Computed values

r2SCAN meta-GGA gives Ge3 N8 Sn3 (space group Pm) a mean distance d_avg of the 4 nearest atoms from the Sn site of 2.010 Å.